Calculated properties

formula  symmetry  case  functional  remark  result
Ta3CN2  #155  -  GGA-PBE  -  density of states within about 0.4 eV of the Fermi level 0.422 states/eV per atom
Al3GaSb4  P-43m  -  GGA-PBE  -  bulk modulus 49 GPa
ordered Al0.75Ga0.25P  #215  -  GW (G0W0@PBEsol)  -  calculated band gap 2.19 eV
SnPtS2Te2  Cm  neutral Pt vacancy, 24-atom cell  B3LYP  doubtful: the moment doesn't fit the electron count, so bands are partly filled on this k-mesh  calculated gap between filled and empty levels 0.000 eV; net spin moment of the cell 0.501 μB; largest spin moment on one atom 0.145 μB
ScGaAl2O6  R3  neutral O vacancy (site 2 of 2), 40-atom cell, from the pure elements  SevenNet-l3i5 (machine-learned potential)  -  formation energy 5.96 eV
cubic BiLi3  -  Te at the Bi position (Te_{Bi}), 1-in-8 replacement  r²SCAN  doubtful: the moment doesn't fit the electron count, so bands are partly filled on this k-mesh  net spin moment of the cell 0.778 μB; largest spin moment on one atom 0.043 μB
NiCoSi4  #166  -  WC  -  density of states within about 0.2 eV of the Fermi level 0.179 states/eV per atom
B1 MgS  -  (110)-oriented surface, d_slab = 7.3 Å  HSE06@PBE  -  calculated smallest direct gap 2.849 eV
full-Heusler AlFeCo2  -  (110)-oriented surface, d_slab = 8.0 Å  GGA-PBE  -  work function 4.73 eV
ordered GaTe0.25Se0.75  #8  -  DFT-LDA  doubtful: it includes the strain energy of another functional's geometry  formation energy -0.47 eV per atom
CuSnO2  #99  nanosheet, 3-layer slab  PBE+D3(BJ)  doubtful  mean spacing of the layers 4.325 Å
PdPt7GeSi7  #6  neutral Ge-on-Pt antisite (Ge_{Pt}) (site 3 of 5), 32-atom supercell, elemental reference states  SevenNet-l3i5 (machine-learned potential)  -  formation energy 2.20 eV